{"formula": "Mn₄NbP₂(001) surface", "sg": "P4₂/mnm", "case": "7.2 Å thick layer", "xc": "HSE06", "theoretical band gap [eV]": 0.00}